DFT results

At the r2SCAN level, trigonal RhPd [P3m1, #156] shows a C_abs/V of a small sphere in water (400–700 nm) of 8.5 μm²/μm³ and a C_abs/V of a small sphere in water (700–1350 nm) of 1.8 μm²/μm³.
At the r2SCAN level, cubic V3RhN [Pm-3m, #221] shows a C_abs/V of a small sphere in water (400–700 nm) of 11 μm²/μm³ and a C_abs/V of a small sphere in water (700–1350 nm) of 3.6 μm²/μm³.
According to r2SCAN, rhombohedral CaC6 [R-3m, #166] has a C_abs/V of a small sphere in water (400–700 nm) of 68 μm²/μm³ and a C_abs/V of a small sphere in water (700–1350 nm) of 7.5 μm²/μm³.
According to r2SCAN, tetragonal ScTaGa [P4/nmm, #129] has a C_abs/V of a small sphere in water (400–700 nm) of 17 μm²/μm³ and a C_abs/V of a small sphere in water (700–1350 nm) of 4.2 μm²/μm³.